Calculated properties

Formula, Space group, Functional, Remark, Result
C8H5NOS2, Pna21, hybrid DFT (HSE06), -, calculated band gap 3.6 eV
Pt2NbGa, "P63/mmc, No. 194", DFT (r2SCAN), -, permittivity at 633 nm (ε1) 23; permittivity at 633 nm (ε2) 24
K2TbNpO6, "Fm-3m, No. 225", hybrid DFT (HSE06), 4f levels left out, calculated band gap 3.1 eV
Ti3Co4Al, "P4/mmm, No. 123", DFT (r2SCAN), -, magnetisation 0.34 T; spin polarisation at Fermi level 86 %